DFT results

When antiperovskite Ti$_{3}$AlC is calculated with DFT (PBEsol), the cell volume per atom is 14.2 Å3/atom.